Lu2O3 (Cmcm), (010) biaxial strain, ε = -1% by r²SCAN -> first-shell Lu bond distance (max.) 2.651 Å, strain perpendicular to the (010) plane 0.678 %
Ba3NaMg4 (P4/mmm) by HSE12s -> density of electronic states g(E) within roughly 0.2 eV on either side of the Fermi level 0.727 states/eV per atom
ordered Cd0.5Hg0.5Se0.25Te0.75 (R-3m) by PET-MAD-S 1.6 (machine-learned potential) -> C11 70.73 GPa, C12 47.33 GPa, C13 37.27 GPa, C33 79.90 GPa, C44 3.27 GPa
AlRbPH (P63mc) by LDA -> volume 21 Å^3/atom
TlLaSe2 (R-3m) by PET-OMat-S (machine-learned potential) -> C44 20.37 GPa, Poisson's ratio (Hill) 0.271, longitudinal wave speed c_L in a polycrystal 3.038 km/s, isotropic aggregate V_S 1.704 km/s, Debye temperature from elastic constants 176.5 K
Cu3AsS3Se (Aem2) by PET-OMat-S (machine-learned potential) -> B_0 71 GPa
Nb2TaSi2 (P4/mbm) by TM -> density of electronic states g(E) within roughly 0.2 eV on either side of the Fermi level 0.608 states/eV per atom
FeRuMg2O6 (R3), R3 ordering, 23% unlike pairs by r²SCAN (remark: doubtful) -> volume 10 Å^3/atom
Ge3C2 (I-4m2), at 6 GPa by r2SCAN+rVV10 -> volumetric mass density 6.033 g cm⁻³, ⟨d_NN⟩ 2.001 Å, min. C–1NN distance 1.614 Å, first-shell C bond distance (max.) 1.892 Å, ΔV/V_0 -11.98 %
FeWV6 (Amm2) by BEEF-vdW -> density of electronic states g(E) within roughly 0.2 eV on either side of the Fermi level 1.089 states/eV per atom
VNb4B6 (Cmmm) by MS0 -> density of electronic states g(E) within roughly 0.4 eV on either side of the Fermi level 0.313 states/eV per atom
Mo4Cu3 (Fmmm), +3.6% uniaxial strain along [001] by r²SCAN -> first-shell Mo bond distance (max.) 3.076 Å, mean lateral strain ε_lat -1.104 %
Zn4Cd2STe2Se3 (Cm), (001) biaxial strain, ε = -3% by r²SCAN -> volume 25 Å^3/atom
MnLaNP (P4/nmm), non-spin-polarized by optB88-vdW (remark: doubtful: it includes the strain energy of another functional's geometry) -> energy relative to the FM-initialized state 54.07 meV per Mn atom
TlNa2AgO2 (I4/mmm) by MS0 -> E_f -0.9 eV/atom
Ga2GeS5 (Cmcm) by LDA (remark: doubtful: it includes the strain energy of another functional's geometry) -> E_f -0.4 eV/atom
ZrLaO2 (R-3m) by r²SCAN -> E_f -2.8 eV/atom
CuCo2Sc4 (R-3m) by PBEsol -> E_f -0.2 eV/atom
TaAgO3 (C2/m), at 3 GPa by PBEsol (remark: doubtful) -> orientationally averaged effective hole mass (harmonic average) 1.474 m_0
Nb2TaSi6 (P1) by r²SCAN -> density of electronic states g(E) within roughly 0.4 eV on either side of the Fermi level 0.296 states/eV per atom, energy per atom referenced to the C222 atomic arrangement 0.065 meV atom⁻¹
Ac2HfN2S2 (I4/mmm), +1.5% uniaxial strain along [001] by SevenNet-l3i5+D3(BJ) (machine-learned potential) -> volume 19 Å^3/atom
ZnAs2F12 (P-1), at 4.5 GPa by rev-vdW-DF2 -> calculated E_g (direct) 3.941 eV
ReTa4Te10 (Cm) by r2SCAN+rVV10 -> density of electronic states g(E) within roughly 0.4 eV on either side of the Fermi level 0.464 states/eV per atom
Zn2Ag2Pb3P4 (P-3m1), keeping the Ca3Ag2Zn2P4 lattice by PBEsol -> calculated energy gap 0.0 eV